Simulation summary

W in Pm-3n, dissolved Sc by optB86b-vdW on r2SCAN geometries (remark: the same calculation in r2SCAN missed its lab check on differences between solutes) -> Q_vac (equilibrium, from the most stable site) 6.38 eV